First-principles data

MgNi2Cu3 (space group P6/mmm) | HSE | formation energy 0.04 eV per atom
MgSc2Hf intermetallic (space group P4/mmm) | PET-MAD-S 1.6 (machine-learned potential) | formation energy 0.01 eV per atom
BeZnSn2As4 (space group I-42m) | rSCAN (remark: doubtful: it includes the strain energy of another functional's geometry) | formation energy -0.26 eV per atom
Zn4S2SeTe (space group R3m) | DFT-LDA | formation energy -0.69 eV per atom